1. Sr3HfSnO7 (I4mm), +2.25% equibiaxial strain in (001), other strain components zero: revPBE electron effective mass m* 0.47 m_e
2. zinc silicon nitride (P3m1): LDA volume per atom 10 Å^3/atom